Simulation summary

Crystal & Symmetry & Theory & Energy of formation [eV/atom] \\
\hline
orthorhombic Zr2WO4(PO4)2 & - & r2SCAN & -2.90 \\
Ca20Si8O33(CO3)3 & P1 & r2SCAN & -3.11 \\